With r²SCAN shifted to the HSE06 gap, we obtain for CePaO4 (R-3m) a static refractive index n(0) of 2.29, an optical dielectric constant of 5.25, an index of refraction at 589 nm of 2.94, a long-wavelength birefringence of 0.129, a Δn(589 nm) of 0.090 and a direct absorption edge (α = 1 μm⁻¹) of 2.20 eV.
Calculations on the Mössbauer hyperfine parameters of 99Ru in Zr2Ru5Si3 (zirconium ruthenium silicide) (#36) with r2SCAN yield a site-averaged isomer shift δ_IS (rel. to Ru metal) of -0.26 mm/s.